Computed values

Task: estimate the r²SCAN result for CaAgAsO4 (Cmcm).
Answer: K0 96 GPa

Q: What does r²SCAN give for CaO?
A: The K0 is 117 GPa.
Experimentally, it has a bulk modulus of 112 GPa (298 K, isothermal).

Task: estimate the r2SCAN+rVV10 result for chalcopyrite CdSnAs2.
Answer: K0 58 GPa

Q: What does r²SCAN give for LiGaGe (P63mc)?
A: The K0 is 61 GPa.

Task: estimate the r²SCAN result for YHf3Ir2 (Pmc21).
Answer: K0 132 GPa

Q: What does r²SCAN give for NaBa3IrO6 (R-3c)?
A: The K0 is 94 GPa.

Task: estimate the r2SCAN+rVV10 result for GeNb2Te4 (P21/c).
Answer: K0 39 GPa

Q: What does r²SCAN give for LiCuO (I4/mmm)?
A: The K0 is 80 GPa.

Task: estimate the r2SCAN+rVV10 result for Ba2CdGe2O7 (P-421m).
Answer: K0 77 GPa

Task: estimate the r²SCAN result for NaCaAl(PO4)(OH)F2 (P21/m).
Answer: K0 69 GPa

Q: What does r²SCAN give for C6H5N3 (P21/m)?
A: The K0 is 6 GPa.

Q: What does r2SCAN+rVV10 give for Sr3Al3N5 (P-1)?
A: The K0 is 115 GPa.